First-principles data

compound & system & theory & remark & result \\
\hline
cyclo[CCCH2CH2CCH(O)CH2CH2]* + * → cyclo[CCCH2CH2CH(O)CCH2CH]* + H* over Ir(100) & - & RPBE//rev-vdW-DF2 & not checked against measurements & Δ_rE for separately adsorbed species -0.12 eV \\
second intermediate in the aqueous cleavage of the Si-O bond of Si(CF3)(OH)2-OSiH3 (a cluster model of a low-k film or a silane's monolayer) by acid hydrolysis with H3O⁺ & 3 further explicit waters, etchant at 1 mol/L, associative path; at this point: adduct & ωB97M-V/SMD//B3LYP-D4 & - & WBI(Si–O_leaving) 0.43; charge of the central Si in Knizia's intrinsic atomic orbital scheme 1.75 e; IAO charge q(O) of the leaving atom -0.84 e \\
NiSi2 & open step along [11-2] on the (111) surface, fluorite structure, unreconstructed, terrace ending in a whole Si-Ni-Si layer, one layer high, from the vicinal (375) surface with terraces 9.5 Å wide, second lowest-energy edge termination in PBEsol at midway chemical potentials, whose least coordinated atom is Si with 5 neighbours, stoichiometric, mean over the Si atoms with 7 neighbours within 2.80 Å & GGA-PBEsol & - & atomic shift from the bulk-truncated position perpendicular to the vicinal plane (positive toward the vacuum) -0.01 Å; mean signed deviation of bond lengths from their bulk values -0.8 % \\
(100) 180° DW in polar Pca21-phase HfO2 & with the tetragonal pattern kept and the polar layers shifted by half a cell, at -2% biaxial strain across the polar axis & LDA on r2SCAN+rVV10 geometries & not checked against measurements & barrier for the whole wall to move one step, with oxygen staying in its cation tetrahedron 3.0 mJ/m² \\